Formula  Symmetry  System  Functional  Remark  Result
gas-phase reaction HfCp2Me2 + H2O → HfCp2Me(OH) + CH4  -  -  PBE0-D3(BJ)  not checked against measurements; the barrier from the reactants' complex may be much higher  apparent enthalpy barrier of the single step at 298 K, relative to infinitely separated reactants 33.2 kJ/mol; entropy of the transition state relative to the separated reactants at 298 K and 1 bar, single step -168 J/(mol K)
gas-phase ion-pair formation e⁻ + ZrCl3(OMe) → ZrCl3⁻ + OCH3⁺ (rearranged) + e⁻  -  -  r2SCAN-D4//ωB97X-D3(BJ)  not checked against measurements; a ground state's spin is unsure  thermodynamic threshold (T = 0 K) 10.98 eV
zinc- and silicon-codoped wurtzite AlN, with 8.33% and 8.33% of cation sites occupied, respectively  -  zero external stress, single Al₄₀Zn₄Si₄N₄₈ SQS cell, concerted ferroelectric switching via layered hexagonal geometry  r2SCAN+rVV10  -  mean anion–cation relative displacement 1.190 Å; path-averaged Z* per anion -2.97 e
SiO₂ (amorphous, dried, strained and exposed Si, free OH: 1.4/nm²)  -  surface Si atom (bonded to 3 O, and to N of the adsorbate; 0.9 Å below the adsorbate-free surface's top heavy atom) beside reacted Zr(NEtMe)4 (split into C9H24N3Zr (on O and Si) and C3H8N (on Si)), θ = 0.69 nm⁻²  r2SCAN+rVV10  one small patch, and a learned potential made the glass; the surface is metastable, as it has a lower form; other products may be lower  length of the shortest silicon–oxygen bond 1.60 Å; longest Si-O bond distance 1.66 Å; d(Si–N_ads) 1.70 Å
substitutional Ru at the Ni site 0.3 Å below the Ni/Si-terminated NiSi(111) surface  -  lattice parameters b < a < c  r2SCAN+rVV10 on rescaled rev-vdW-DF2 geometries  the same calculation in rev-vdW-DF2 missed its lab check on pure metals  Ru-on-Ni substitutional formation energy E_form with chemical potentials from the elemental solids (Ni ferromagnetic) -0.11 eV; segregation energy E_seg with respect to the same type of site at a depth of 4.0 Å (negative if this site is favoured) -0.15 eV
gas-phase ion-pair formation e⁻ + GeMe3(NEtMe) → GeMe3⁻ + NEtMe⁺ (rearranged) + e⁻  -  -  PBE0-D3(BJ)//ωB97X-D3(BJ)  not checked against measurements  thermodynamic threshold (T = 0 K) 7.21 eV
SiMe4 adsorbed on bare Ti(0001)  -  undissociated, 0.84 molecules/nm²  r2SCAN+rVV10  this method missed its lab check; the slab's magnetism is unchecked; the slab's magnetism is probably much exaggerated  electronic adsorption energy ΔE_ads, exothermic negative -0.40 eV
amorphous SiO₂ on (010) β-Ga₂O₃  -  Ga atom (bonded to 6 O at 1.82 to 2.18 Å; 2.2 Å into the β-Ga2O3 from the interface) in a stack  r2SCAN ΔSCF on HSE06 geometries  atoms' shifts narrowly missed their lab check; one small model of the interface  Ga 2p core-level shift relative to the mean binding energy inside the β-Ga₂O₃ 0.08 eV
BaRh2Si2  P21/c  r2SCAN structure, axes b < c < a  LAK + Boltzmann transport with a constant mean free path  the same calculation in r2SCAN missed its lab check; the mean Hall coefficient's sign depends on the scattering that is assumed; so anisotropic that a polycrystal's value can lie far from the mean  directionally averaged low-field Hall coefficient R0 at T = 295 K 0.482 ×10⁻¹⁰ m³/C
oxygen vacancy in amorphous In–Zn–O (In:Zn = 2:1)  -  168-atom cell, configuration 5, Fermi energy at the conduction band edge, ½O₂ reference  r²SCAN  a learned potential made the glass; not checked against measurements; corrected for the glass's own relaxation  formation energy at the most stable site in charge state +2 1.15 eV
C₂ReY₂  Pnma  at the r2SCAN equilibrium geometry, lattice constants ordered b < a < c  LAK + Boltzmann transport with a constant mean free path  the same calculation in r2SCAN missed its lab check; the mean Hall coefficient's sign depends on the scattering that is assumed  ordinary Hall coefficient R0 at 295 K in a weak field parallel to a (negative for electron-like carriers) -2.62 ×10⁻¹⁰ m³/C; low-field ordinary Hall constant at 295 K for a field applied along the b direction (positive if hole-like) 12.8 ×10⁻¹⁰ m³/C; initial slope dρ_H/dB of the ordinary Hall resistivity at 295 K for B ∥ c (negative if electron-like) -5.37 ×10⁻¹⁰ m³/C; directionally averaged low-field Hall coefficient R0 at T = 295 K 1.59 ×10⁻¹⁰ m³/C
interstitial O in amorphous Ga-Zn-O with an Ga/Zn atomic ratio of 5/1  -  peroxide configuration when the defect charge is 0, one O coordinated to Ga at 1.93 and 1.95 Å, the other to Ga at 2.02 and 2.04 Å, Fermi energy at the conduction band edge, relative to ½O₂  HSE06  a learned potential made the glass; not checked against measurements, and a related check on crystals missed; a single hole may be bound too weakly; one site in one model; includes a lasting rearrangement of the glass  formation energy in charge state -1 -0.54 eV
titanium diarsenide  Pnnm  r2SCAN-optimized geometry with lattice parameters c < a < b  PBEsol  -  Sharvin conductance per unit area through the (111) plane 0.132 ×10¹⁵ S/m²
the gas-phase reaction NH3 + cyclo[OSiH2OSiH2] → NH2SiH2OSiH2OH  -  second reactant: a molecular model of a siloxane ring of two Si; surface modeled: silica  transition-state theory with Eckart tunneling on PW6B95-D3(BJ)//ωB97X-D3(BJ)  not checked against measurements  log10(k∞/cm³ molecule⁻¹ s⁻¹) at 100 °C -19.1; log10(k∞/cm³ molecule⁻¹ s⁻¹) at 200 °C -17.8; log10(k∞/cm³ molecule⁻¹ s⁻¹) at 300 °C -16.9; log10(k∞/cm³ molecule⁻¹ s⁻¹) at 400 °C -16.2
a-Ga-Zn-O (cation ratio Ga:Zn = 1:1)  -  Ga atom (neighbours O at 1.79, 1.84 and 1.89 Å; H at 1.70 Å; nearest metal Zn at 2.90 Å; 1.7 Å from the defect) at an O vacancy holding one H (charge 0; as H on metal; the missing O was bonded to 2 Ga and 2 Zn; nearest metals Zn at 1.9 Å, Ga at 2.1 Å, Ga at 2.1 Å, Zn at 2.3 Å and Zn at 3.2 Å)  r²SCAN  a learned potential made the glass; this form is never the stable one in HSE06  s-orbital spin population in the atom's PAW sphere 0.002 electrons; p-electron spin moment of the atom within its PAW sphere 0.004 electrons; atomic d spin population ρd within the PAW radius 0.001 electrons
gas-phase dissociative electron attachment e⁻ + BMe(NH2)2 → BMe(NH2) + NH2⁻  -  -  B2GP-PLYP-D3(BJ)//ωB97X-D3(BJ)  not checked against measurements  thermodynamic threshold (T = 0 K) 4.75 eV